| Compound | Space group | Case | Method | Result |
|---|---|---|---|---|
| Ti12Zr4Cs8O35Te | P1 | - | DFT (r2SCAN) | magnetization M 0.0 μB/atom |
| WSrO4 | Cmc21 | - | hybrid DFT (HSE06) | calculated minimum direct energy gap 4.05 eV |
| Ti2AlSe4 | C2/m | - | r2SCAN+rVV10 | compression modulus 76 GPa |
| MgAg2GeTe4 | I-42m | (001) facet | r2SCAN+rVV10 | VBM depth below vacuum 5.2 eV |